Calculated properties

| Compound | Space group | Case | Functional | Remark | Result |
|---|---|---|---|---|---|
| rhombohedral Sb2Te3 | R-3m | H on Te's site, on the 6c site with 3 Sb neighbours at a mean 3.00 Å, with the pure elements as reservoirs | rev-vdW-DF2 with HSE06 band edges | an unsure finite-size correction; not checked against measurements | E_form (EF at midgap) 1.64 eV; most stable charge state with the Fermi level at midgap -1 e |
| bare W(100) | - | one impact of a neutral 15 eV He atom, incident along the normal, on a line that passes 1.63 Å from W at the top and 1.06 Å from W 1.5 Å below the top, slab at 0 K, depths below the host's highest atom, negative above it | r²SCAN molecular dynamics | one trajectory, not a mean | projectile dNN (t = 116.9 fs) 3.49 Å |
| interstitial H in a stack of amorphous HfO2 between TiN(001) electrodes with 5.2 more O per nm² | - | 3.2 Å inside the electrode from interface 1, 8.6×10¹³ per cm² | PBEsol | one site in one model | charge state of the H atom by Bader charge partitioning -0.34 e |
| CH3Cl* dissociation to CH3* + Cl* over Si-terminated TiSi(210) (lattice constants b < c < a) | - | - | r²SCAN+rVV10//rev-vdW-DF2 | the same calculation in rev-vdW-DF2 missed its lab check | activation energy (Ea) relative to the adsorbed reactant state 1.01 eV; transition-state energy relative to the gas-phase reactant 0.24 eV |
| ordered Ge0.25Si0.75 | P-4m2 | sodium at an interstitial site, alloy with ordered site occupancies | r²SCAN with HSE06 band edges | a lower state may be missing; this method missed its lab check | most positive thermodynamically stable charge state 1 e; lowest stable charge state 0.00 e |
| InGaZnO4 | P2/m | indium–oxygen divacancy, in the cation-ordered cell, at the In site with 6 O nearest neighbours (average bond 2.19 Å) and the O site with 3 In and 1 Zn nearest neighbours (average bond 2.12 Å), spin moment 1 μB for charge +2 and 2 μB for charge +1, with the charge-+1 state metastable | HSE06 | one charge is never the lowest (negative U); from an extrapolated curve; such values missed their lab check | relaxation energy in charge state +1, from the equilibrium geometry of charge state +2 0.87 eV; Huang–Rhys factor S for relaxation in charge state +1 from the geometry of charge state +2 45 |
| In-Ga-Zn oxide (amorphous, 2:3:1 metal atomic ratio) | - | O atom (bonded to 2 In and 2 Ga; 3.50 Å from the defect) at an O vacancy holding one H (charge +1; as H on metal; the missing O was bonded to 1 In and 2 Ga; nearest metals Ga at 1.8 Å, In at 2.2 Å, Ga at 2.9 Å, Ga at 3.4 Å and Ga at 3.6 Å) | HSE06 on r²SCAN geometries | such values missed their lab check; a learned potential made the glass; includes a lasting rearrangement of the glass; the sign means little, as η is near 1 | ¹⁷O C_Q -2.76 MHz |
| Ga vacancy near the interface of Al2O3 on GaN(0001) | - | 6.1 Å into the GaN from interface 1, the Ga face, (0001), of GaN against Al2O3, at a site bonded to 4 N, Fermi level at the VBM of GaN, against α-Ga | r²SCAN | one site in one model; the defect moves or rebonds away from this site; not converged with the cell's size; not checked against measurements | formation energy (q = +4) 7.00 eV; formation energy (q = +3) 6.66 eV; formation energy (q = +2) 7.10 eV |
| surface reaction SiCl3CH2CHCH2* → SiCl2CH2CHCH2* + Cl* on the Ni-terminated δ-Ni2Si(100) surface (axes b < a < c) | - | - | harmonic transition-state theory on rev-vdW-DF2 | this method missed its lab check on barriers | base-10 logarithm of the forward reaction rate constant in s⁻¹ at 200 °C 8.5; base-10 logarithm of the forward reaction rate constant in s⁻¹ at 300 °C 9.2; base-10 logarithm of the forward reaction rate constant in s⁻¹ at 400 °C 9.6; log10 of the reverse rate constant in s⁻¹ at 300 °C, per site at unit coverages -1.4; log10 of the reactive sticking coefficient at 300 °C 0.0 |
| Al2O3(0001) (α phase, clean surface) | - | ordered monolayer of the thiol C6HF5S (R-SH → RS* + H*, R = pentafluorophenyl, H* on a surface anion), molecules packed at 2.04 per nm², 2 to a cell | rev-vdW-DF2 | this kind of calculation missed its lab check; such tilts were far too large; a surface atom has sunk, which raises the work function, and another form may be as low | average tail tilt angle from the surface normal 82.5 degrees |
| oxygen vacancy (V_O) close to the interface between amorphous HfO2 and amorphous In3GaZn2O8 | - | 0.5 Å into the amorphous In3GaZn2O8 from interface 2, total charge +1, reaction: H in the O vacancy → the vacancy + H on a nearby anion | HSE06 + transition-state theory with a kT/h prefactor | one path at one site in one model; the products have a lower arrangement; not checked against measurements | log10 of the ZPE-corrected reverse rate constant in s⁻¹ at 125 °C 8.9; log10 of the ZPE-corrected reverse rate constant in s⁻¹ at 400 °C 10.8 |
| gaseous TiCp2Me2 | - | name: bis(cyclopentadienyl)dimethyltitanium | ωB97M-V//ωB97X-D3(BJ) | - | Ti 3d component of the MO hosting the attached electron after geometry relaxation of the anion 84 %; C 2p component of the MO hosting the attached electron after geometry relaxation of the anion 9 %; RMS orbital radius of the additional electron in the relaxed negative ion 1.4 Å |
| In-Ga-Zn oxide (amorphous, 3:1:2 metal atomic ratio) | - | In atom (bonded to 6 O at 2.15 to 2.28 Å), melt-quench model no. 4, without defects | LAK on r²SCAN geometries | such values missed their lab check, which had only other elements; a learned potential made the glass | quadrupole coupling constant C_Q of ¹¹⁵In 162 MHz |
| In-Zn-O in the amorphous phase (In:Zn at. ratio 2:1) | - | O atom (bonded to 2 In and 1 Zn; 2.77 Å from the defect) at an O vacancy holding one H (charge -1; as H on metal; the missing O was bonded to 3 In and 1 Zn; nearest metals In at 1.8 Å, In at 2.0 Å, Zn at 2.1 Å, In at 3.2 Å and In at 3.4 Å) | HSE06 on r²SCAN geometries | such values missed their lab check; a learned potential made the glass; it may ionize in a larger cell; metals trap two of the electrons, and in HSE06 such forms are almost never as stable as charge +1; includes a lasting rearrangement of the glass | ¹⁷O C_Q 5.23 MHz |
| single Ru atom on suspended single-layer 1T-HfS2 with one V_S in the top face | - | - | r²SCAN+rVV10 | not checked against measurements; assumes that the spin changes freely | Ea for penetration of the sheet from above, from the landing site 1.57 eV; Eb(bottom→top) through the sheet, referenced to the landing site 2.00 eV |
| a regular Si-O bond near the interface of SiO2 on the polar faces of GaN | - | 1.3 Å into the amorphous SiO2 from interface 1, the Ga face, (0001), of GaN against SiO2, total charge 0, reaction: Si-O + HF → Si-F + H-O | HSE06 + transition-state theory with a kT/h prefactor | one path at one site in one model; not checked against measurements | log₁₀ of the forward reaction rate (s⁻¹) including zero-point energy at 125 °C -10.9; log₁₀ of the forward reaction rate (s⁻¹) including zero-point energy at 400 °C -1.0; log10 of the ZPE-corrected reverse rate constant in s⁻¹ at 125 °C -14.2; log10 of the ZPE-corrected reverse rate constant in s⁻¹ at 400 °C -2.9 |
| neutral Br atom interacting with a neutral Re atom in vacuum | - | lowest potential curve found, separated-atom asymptote set to zero | scalar-relativistic PBE0 | not checked against measurements | interaction energy at a separation of 0.8 Å 540.4 eV; interaction energy at a separation of 0.9 Å 334.2 eV; interaction energy at a separation of 1 Å 210.8 eV |
| Cl adsorbed on free-standing monolayer 1T-ZrS2 | - | - | r²SCAN+rVV10 | - | stable charge state at midgap Fermi level -1 e |
| gaseous FeF(CO) | - | name: carbonylfluoroiron | ωB97X-D3(BJ) | - | Hirshfeld charge of the iron atom 0.42 e; Hirshfeld charge of the fluorine atom -0.38 e; carbonyl ligand Hirshfeld charge q(CO) -0.04 e; Hirshfeld spin density on Fe 3.12; Hirshfeld spin density on F 0.03; Hirshfeld Nα − Nβ for the carbonyl ligand -0.15 |
| RhH(PF3)4 adsorbed on the Rh(111) surface | - | - | r²SCAN+rVV10//rev-vdW-DF2 | the same calculation in rev-vdW-DF2 missed its lab check on binding energies; an adsorbed state has a lower form, perhaps behind a barrier; the slab's lower magnetic state isn't used | harmonic Gibbs free energy of adsorption at 10 Pa and 200 °C -0.67 eV; harmonic Gibbs free energy of adsorption at 10 Pa and 300 °C -0.36 eV; harmonic Gibbs free energy of adsorption at 10 Pa and 400 °C -0.04 eV |
| ZnO (wurtzite), Hf content 2.08% of cation sites, compensating cation vacancies 2.08% of cation sites | - | stress-free, Zn46HfO48 SQS supercell, one configuration, monodomain | r²SCAN+rVV10 | this method missed its lab check | piezoelectric coefficient d33 17.0 pm/V; piezoelectric coefficient d31 -7.3 pm/V; piezoelectric coefficient d15 -13.8 pm/V; effective thin-film piezoelectric constant d33,f, clamped in plane, along c 8.54 pm/V |
| monoclinic HfO2 | P21/c | complex of carbon replacing oxygen and niobium replacing hafnium, charge +2, at a 3-fold site of O, C1 symmetry, local vibrational mode: the only one, mainly a stretch of O-C | r²SCAN | - | fraction of the mode's kinetic energy localized on the defect's C atom 0.62; mode kinetic energy fraction on O at 1.42 Å from the defect's C 0.33 |
| Al substituting for Ti at the (113) twin boundary in C54 TiSi2 | - | one solute atom per 0.72 nm², with a the shortest axis and c the longest | PBEsol | not checked against measurements; the fracture surfaces are metastable | ΔW_sep per solute atom (Rice-Wang), as-cleaved solute site, negative for embrittlement -0.71 eV |
| gas-phase dissociative ionization e⁻ + TiCl(OMe)2 → Ti(OMe)2 + Cl⁺ + 2 e⁻ | - | - | r²SCAN-D4//ωB97X-D3(BJ) | not checked against measurements | 0 K thermochemical threshold energy 18.05 eV |
| gaseous TiCl3(StBu) | - | name: (tert-butanethiolato)trichlorotitanium | B2GP-PLYP-D3(BJ)//ωB97X-D3(BJ) | not checked against measurements; the ion is at best metastable | adiabatic IP 8.97 eV |
| amorphous SiO2 with 4.1 OH per nm² | - | reaction Ru(acac)2(CO)2 → Ru(acac)2(CO)* + CO (Ru(acac)2(CO)2 = bis(acetylacetonato)dicarbonylruthenium) at a full inhibitor layer of bis(dimethylamino)dimethylsilane (bound by SiMe2(NMe2)2 + H* → SiC4H12N* + C2H7N; 2.1 per nm²), 1.45 nm² cell, gas at 10 Pa | transition-state theory on HSE06-D3(BJ)//r²SCAN+rVV10 | not checked against measurements; one patch of a glass that a learned potential made; the slab has a lower form; with estimated vibrations | common logarithm of the net per-site reaction rate in s⁻¹ at 150 °C, competition from other reactions ignored -22.3; common logarithm of the net per-site reaction rate in s⁻¹ at 250 °C, competition from other reactions ignored -18.8; common logarithm of the net per-site reaction rate in s⁻¹ at 350 °C, competition from other reactions ignored -16.4 |
| acid dissociation [Zn(OH)2(H2O)3] ⇌ [Zn(OH)3(H2O)]⁻ + H2O + H⁺ in aqueous solution | - | - | DLPNO-CCSD(T)/CBS//B3LYP-D4 plus ωB97M-V/SMD solvation with no outer waters and a literature proton hydration energy | the same calculation in ωB97M-V/SMD missed its lab check; the method's mean absolute error on like measurements is 4.4 log units | pK_a at 25 °C 10.0 |
| C | Fd-3m | F on C's site, net spin 0 μB at charge +1 and 1 μB at charge 0 | HSE06 | - | (+1/0) defect level above the top of the valence band 1.24 eV; (+1/0) defect level below the bottom of the conduction band 4.06 eV |
| second intermediate in the aqueous cleavage of the Si-N bond of Si(NHSiH3)2(NH2)-NH2 (a cluster model of silicon nitride) by HF with H3O⁺ | - | 3 further explicit waters, etchant at 1 mol/L, its parts already together, associative path; at this point: adduct | ωB97M-V/SMD//B3LYP-D4 | - | Wiberg bond index of the Si–N bond to the leaving group 0.46; IAO charge on the central Si atom 1.78 e; net atomic charge of the leaving N from IAO population analysis -0.77 e; WBI of the newly formed Si–F bond 0.47 |
| gas-phase reaction Ga(OiPr) → Ga(OH) + propene | - | - | CCSD(T)//PBE0-D3(BJ) | not checked against measurements | single-step enthalpy barrier at 298 K 265.4 kJ/mol |
| gas-phase reaction MoF6 → MoF5 + F | - | - | ωB97M-V//PBE0-D3(BJ) | may be wrong, to judge by measurements | bond dissociation enthalpy, ΔH_298 346.9 kJ/mol; ΔG (298 K, 1 bar) 296 kJ/mol; ΔG (500 K, 1 bar) 261 kJ/mol; ΔG (700 K, 1 bar) 227 kJ/mol |
| gas-phase reaction ZrMe3 → ZrMe2 + Me | - | - | CCSD(T)//PBE0-D3(BJ) | not checked against measurements; a ground state's spin is unsure | bond dissociation enthalpy, ΔH_298 309.7 kJ/mol |